Simulation summary

Within r²SCAN, Na₃SeO₄F in P-43m is found to have a formation energy per atom of -1.8 eV atom⁻¹.